{"compound": "titanium niobium boride Ti₂NbB₆", "space_group": "P6/mmm, no. 191", "method": "DFT (r2SCAN)", "magnetic moment [μB/atom]": 0.00}
{"compound": "PdCd4", "space_group": "Im-3m", "method": "DFT (r2SCAN)", "magnetic moment [μB/atom]": 0.00}